freestanding anatase (I41/amd) TiO2 (100) slab with 9 cation layers, uncovered surfaces by r²SCAN+rVV10 (remark: not checked against measurements) => surface energy (mean of both faces) 0.99 J/m^2, size of the vacuum-level shift from one face to the other 0.01 eV
gas-phase dissociative ionization e⁻ + GeMeBr2 → GeMeBr + Br⁺ + 2 e⁻ by PBE0-D3(BJ)//ωB97X-D3(BJ) (remark: not checked against measurements) => thermodynamic energy threshold E_thr at 0 K 13.95 eV
amorphous HfO2 layer between (001)-oriented Ti3AlC electrodes, Ti atom (bonded to 1 C at 2.06 Å, 1 O at 2.42 Å, 2 Al at 2.65 to 2.85 Å and 1 Hf at 2.84 Å; in the electrode's outer plane) in a stack by r²SCAN ΔSCF (remark: atoms' shifts narrowly missed their lab check; one small model of the interface; the stack's own moments are left out) => EB(Ti 2p3/2) relative to EF, calibrated to one measured peak 453.99 eV, EB(Ti 2p) − mean EB(Ti 2p, electrode interior) -0.24 eV
non-polar orthorhombic (Pbcn) Hf0.5Zr0.5O2 with In on 3.12% of the cation sites and Ta on 3.12% of the cation sites, stress-free, one quasi-random Hf15Zr15InTaO64 cell by r²SCAN+rVV10 => mean atomic charge of In from Bader analysis 2.03 e, mean atomic charge of Hf from Bader analysis 2.74 e, mean atomic charge of Zr from Bader analysis 2.71 e, mean atomic charge of Ta from Bader analysis 3.06 e, mean atomic charge of O from Bader analysis -1.35 e
subsurface P_i in Rh(110), most stable subsurface site at depths of 2.15 to 4.3 Å, 1.6 P per nm² by BEEF-vdW on rescaled rev-vdW-DF2 geometries (remark: the same calculation in rev-vdW-DF2 missed its lab check on pure metals; metastable, as a structure with a displaced host atom lies lower) => absorption energy of P relative to PH3(g) − 3/2 H2(g) (negative = exothermic) 0.59 eV, ΔE relative to on-surface P 3.02 eV
W(CH3)3(CH) adsorbed on W(110) by RPBE//rev-vdW-DF2 (remark: the same calculation in rev-vdW-DF2 missed its lab check) => formation energy E_f with respect to solid tungsten and gaseous CH4 and H2 3.25 eV
NEt3 adsorbed on bare θ-TaN(0001), ending in Ta, coverage 1.12 per nm², intact by rev-vdW-DF2 (remark: the same calculation in r2SCAN+rVV10 missed its lab check; the surface is metastable, as it has a lower form) => E_ads (negative for stable adsorption) -1.01 eV
rutile-based superlattice of TiO2 and SnO2 layered parallel to the (101) plane, alternating 1 and 1 cation planes, zero stress, space group Pc by PBEsol (remark: not checked against measurements) => softest optical mode frequency at Γ (24 atoms per cell, LO-TO splitting not included) 108 cm^-1, maximum optical phonon frequency at Γ (24-atom cell, LO–TO splitting neglected) 765 cm^-1
amorphous gallium zinc oxide with an atomic Ga:Zn ratio of 2:1, O atom (bonded to 2 Ga and 1 Zn; 3.21 Å from the defect) at an O vacancy (charge 0; the missing O was bonded to 3 Ga; nearest metals Ga at 1.4 Å, Ga at 1.6 Å, Ga at 2.3 Å, Ga at 3.4 Å and Zn at 3.4 Å) by r2SCAN (remark: such values missed their lab check; a learned potential made the glass) => ¹⁷O quadrupole coupling C_Q (eQV_zz/h) 5.72 MHz, quadrupole asymmetry parameter η 0.67
low-cristobalite SiO2 (101) facet terminated by single silanols at 4.9/nm², surface O atom (bonded to Si, and to Si of the adsorbate; 0.4 Å below the adsorbate-free surface's top heavy atom) beside the adsorbed product of the step O-H* + SiPh(OMe)3 → O-Si(OMe)3* + C6H6, at a coverage of 0.61/nm² by PBEsol ΔSCF on r²SCAN+rVV10 geometries (remark: its lab check passed, but had no case like this; the product may have lower forms) => O 1s core-level binding energy (CLBE, from the surface's pre-adsorption vacuum level, aligned to one measured peak) 538.18 eV, O 1s relative binding energy (substrate line set to zero) 0.23 eV
gaseous RhHI2 by PBE0-D3(BJ) (remark: a ground state's spin is unsure) => dipole moment μ 2.08 D, ε_HOMO -6.95 eV, calculated frontier orbital energy gap 2.89 eV, E_ZPE 22.9 kJ/mol, standard entropy S° at 298 K 345 J/(mol K), harmonic wavenumber of the strongest infrared band 2306 cm^-1
4H-SiC(0001):H (1 H per top Si), etch step (*C)3SiH + CH3(g) → (*C)3Si• + CH4(g) (CH3• taking H), 0.98 nm² slab model by transition-state theory on r²SCAN+rVV10 (remark: this method missed its lab check on barriers; on the hexagonally stacked one of this polytype's two terraces; semilocal DFT tends to lower or remove radicals' barriers) => base-10 logarithm of the reaction rate in s⁻¹ per unoccupied site, starting from the gaseous reactant at 1 Torr and 25 °C 3.0, base-10 logarithm of the reaction rate in s⁻¹ per unoccupied site, starting from the gaseous reactant at 1 Torr and 250 °C 3.6, base-10 logarithm of the reaction rate in s⁻¹ per unoccupied site, starting from the gaseous reactant at 1 Torr and 600 °C 4.1